Calculated properties

Task: estimate the PBE+SOC result for GePb (space group I-4m2).
Answer: electronic DOS in a window of about ±0.2 eV centered on the Fermi energy 0.534 states/eV per atom and mean Fermi velocity ⟨v_F⟩ 10.61 10⁵ m/s

Task: estimate the DFT-PBEsol result for CN3Ti4 (space group Pmmm).
Answer: cell length a 2.987 Å, b lattice parameter 4.223 Å, c-axis lattice parameter 11.96 Å, density ρ 5.404 g/cc, mean distance to the closest neighbouring atom 2.104 Å and shortest center-to-vertex distance in the C coordination polyhedron 2.097 Å